Simulation summary

- substitutional N at the Ni site 1.4 Å below the Al-terminated NiAl(100) surface, N relaxes off the site: rev-vdW-DF2 (remark: this method missed its lab check on pure metals) segregation energy ΔE_seg referenced to a like site 4.3 Å beneath the surface (negative values favour this site) -2.23 eV
- Ru (#194), V substituting for Ru at the (101̄2) coherent twin boundary: RPBE on r²SCAN geometries (remark: not checked against measurements) segregation energy at the smaller site in the fault plane (negative = bound) -0.341 eV
- AlN (#186), Sn_Al at the inversion domain boundary with the IDB* structure on the (101̄0) plane, charge +1: DFT (r2SCAN) (remark: not checked against measurements) ΔE_seg (site adjacent to the fault plane, nearest position, negative = segregation favored) 0.157 eV, segregation energy at the lowest-energy site near the fault (negative = bound) -0.016 eV
- BN (#216), Sb substituting for B at the (111) coherent twin boundary, a rotation twin, charge 0: PBEsol on r²SCAN geometries (remark: not checked against measurements) ΔE_seg (site adjacent to the fault plane, nearest position, negative = segregation favored) -0.019 eV, segregation energy at the lowest-energy site near the fault (negative = bound) -0.448 eV
- substitutional Ta impurity at a lattice site 2.2 Å beneath the (0001) surface of Ti: r²SCAN+rVV10 on rescaled rev-vdW-DF2 geometries (remark: the same calculation in rev-vdW-DF2 missed its lab check on pure metals; magnetic, but relaxed without spin; reference state: magnetic, but relaxed without spin) segregation energy ΔE_seg referenced to a like site 4.5 Å beneath the surface (negative values favour this site) -0.03 eV
- SiC (#216), In substituting for Si at an intrinsic stacking fault (ISF) on (111), charge -1: PBEsol on rescaled r²SCAN geometries (VASP) (remark: not checked against measurements; uncertain by about 0.01 eV from the potential step across the fault) dopant segregation energy at the site closest to the fault plane, taken from the side of the polar fault with the lower dopant energy, negative values meaning segregation is favored 0.057 eV, dopant segregation energy at the most favorable site near the fault, taken from the side of the polar fault with the lower dopant energy, negative values meaning segregation is favored -0.038 eV
- InSb (#216), Si substituting for Sb at an intrinsic stacking fault (ISF) on (111), charge -1: r²SCAN (VASP) (remark: not checked against measurements; uncertain by about 0.005 eV from the potential step across the fault) dopant segregation energy at the site closest to the fault plane, taken from the side of the polar fault with the lower dopant energy, negative values meaning segregation is favored 0.041 eV, dopant segregation energy at the most favorable site near the fault, taken from the side of the polar fault with the lower dopant energy, negative values meaning segregation is favored 0.013 eV
- Pt (#225), Cd substituting for Pt at the (111) coherent twin boundary: RPBE on r²SCAN geometries (remark: not checked against measurements) ΔE_seg (site adjacent to the fault plane, nearest position, negative = segregation favored) -0.039 eV, segregation energy at the lowest-energy site near the fault (negative = bound) -0.064 eV
- ZnO (#186), I_O at the inversion domain boundary with the IDB* structure on the (101̄0) plane, charge +1: PBEsol on r²SCAN geometries (remark: not checked against measurements) ΔE_seg (site adjacent to the fault plane, nearest position, negative = segregation favored) -0.036 eV, segregation energy at the lowest-energy site near the fault (negative = bound) -0.061 eV
- Ag (#225), Mo substituting for Ag at the (111) coherent twin boundary: RPBE on r²SCAN geometries (remark: not checked against measurements) ΔE_seg (site adjacent to the fault plane, nearest position, negative = segregation favored) 0.017 eV, segregation energy at the lowest-energy site near the fault (negative = bound) 0.006 eV
- Al (Fm-3m), Te on Al's site at the intrinsic stacking fault on (111): PBEsol on rescaled r²SCAN geometries (VASP) (remark: not checked against measurements) ΔE_seg (site adjacent to the fault plane, nearest position, negative = segregation favored) -0.162 eV
- Ge (#194), substitutional B on the Ge site at the I3 (T2) (0001) stacking fault, charge -1: PBEsol on rescaled r²SCAN geometries (VASP) (remark: not checked against measurements) ΔE_seg (site adjacent to the fault plane, nearest position, negative = segregation favored) -0.007 eV, segregation energy at the lowest-energy site near the fault (negative = bound) -0.057 eV
- Cu (#225), Y substituting for Cu at the (111) coherent twin boundary: DFT (r2SCAN) (remark: not checked against measurements) ΔE_seg (site adjacent to the fault plane, nearest position, negative = segregation favored) -0.035 eV
- Mo (#229), Si substituting for Mo at the (112) coherent twin boundary: RPBE on r²SCAN geometries (remark: not checked against measurements) ΔE_seg (site adjacent to the fault plane, nearest position, negative = segregation favored) -0.006 eV, segregation energy at the lowest-energy site near the fault (negative = bound) -0.174 eV
- GaN (#186), magnesium at a substitutional gallium site at the extrinsic stacking fault on the (0001) plane, charge -1: HSE06 on r²SCAN geometries (remark: not checked against measurements) dopant segregation energy at the site closest to the fault plane, taken from the side of the polar fault with the lower dopant energy, negative values meaning segregation is favored 0.245 eV, dopant segregation energy at the most favorable site near the fault, taken from the side of the polar fault with the lower dopant energy, negative values meaning segregation is favored 0.047 eV
- substitutional Hf at the Ir site 0.6 Å below the Si-terminated IrSi(011) surface, axes b < a < c, Hf relaxes off the site: RPBE on rescaled rev-vdW-DF2 geometries (remark: the same calculation in rev-vdW-DF2 missed its lab check on pure metals; reference state: a whole plane shifted sideways, so it may depend on the slab's size) segregation energy ΔE_seg referenced to a like site 3.5 Å beneath the surface (negative values favour this site) 0.24 eV